Calculated properties

α-cristobalite SiO2(101) surface with 4.9 single silanol groups per nm², band of the Si-H stretch of SiH2 bonded to two O (2 modes per cell) at the reacting site after the step O-SiH3* + H2O → O-SiH2(OH)* + H2 (earlier: SiH3(NiPr2) binds at O-H and loses NiPr2 as HNiPr2), 1.6 nm² cell by rev-vdW-DF2 (remark: the product may have lower forms) → d_avg of the bonds involved in the stretching mode 1.485 Å
Si(100)-(2×1), with one H on each dimer atom, band of the Si-H stretch of SiH bonded to three Si (one mode per cell) at the reacting site before the step Si-H* + SiMe3(NMe2) → Si-SiMe3* + HNMe2, 1.2 nm² cell by PBEsol → d_avg of the bonds involved in the stretching mode 1.506 Å